First-principles data

triclinic La2O7Pb4 (P-1) by DFT-HSE06 => calculated least direct gap 3.48 eV, calculated band gap with spin-orbit coupling 3.33 eV, density 7.39 g/cm³, energy above competing phases -31 meV/atom
orthorhombic Al3GeLiSb2 (Imm2) by HSEsol => calculated least direct gap 1.42 eV, density 4.00 g/cm³, energy above competing phases 38 meV/atom